Calculated properties

Calculations on C (space group P63/mmc) (graphitic phase, under uniaxial tensile stress along [2-1-10]) with rev-vdW-DF2 yield a true stress at 15% tensile strain of 99.0 GPa, a true stress at 17.5% tensile strain of 105.7 GPa, a true stress at 18.8% tensile strain of 109.4 GPa, a true stress at 20% tensile strain of 111.5 GPa, a true stress at 22.5% tensile strain of 115.0 GPa and a true stress at 25% tensile strain of 116.1 GPa.